DFT results

| compound | case | theory | remark | Cl-Zr distance at the transition state (a bond that the reaction forms) [Å] | Si-F distance at the transition state (a bond that the reaction forms) [Å] | Si-Cl distance at the transition state (a bond that the reaction breaks) [Å] | F-Zr distance at the transition state (a bond that the reaction breaks) [Å] | lower bound on the transition state's imaginary frequency [cm-1] |
|---|---|---|---|---|---|---|---|---|
| fluorinated monoclinic ZrO2(-111), with 18.0 F per nm² | ligand transfer F* + SiCl3(CH3) → Cl* + SiFCl2(CH3), which hands Cl to a top Zr atom (originally bonded to 5 F and 3 O), 1.33 nm² cell | r²SCAN+rVV10 | the starting site has a lower form; the surface is metastable, as it has a lower form | 2.72 | 1.92 | 2.26 | 2.03 | 47 |